According to r2SCAN molecular dynamics, the recoil ejection of O from the surface of H-terminated Si$_{0.5}$Ge$_{0.5}$(100)-(2×1), one H per dimer atom, with added O at 6.5 nm⁻² (one trajectory with 12.02 eV imparted along the outward normal to O lying 1.21 Å below the uppermost atom and held to the surface by 2 O-Si bonds, 1.22 nm² surface cell at 0 K) has a mag. moment on the O (atomic spheres, 71.88 fs) of 1.42 μB and a mag. moment on the O (atomic spheres, 99.82 fs) of 1.54 μB.

At the r2SCAN molecular dynamics level, the recoil ejection of O from the surface of fluorinated monoclinic ZrO$_{2}$(001) with 7.5 bridging F per nm² (one trajectory with 12.27 eV imparted along the outward normal to O lying 1.75 Å below the uppermost atom and held to the surface by 3 O-Zr bonds, 1.07 nm² surface cell at 0 K) shows a mag. moment on the O (atomic spheres, 4.48 fs) of 0.00 μB, a mag. moment on the O (atomic spheres, 9.2 fs) of 0.00 μB, a mag. moment on the O (atomic spheres, 13.49 fs) of 0.00 μB, a mag. moment on the O (atomic spheres, 19.48 fs) of 0.65 μB, a mag. moment on the O (atomic spheres, 26.56 fs) of 0.91 μB and a mag. moment on the O (atomic spheres, 33.38 fs) of 0.99 μB.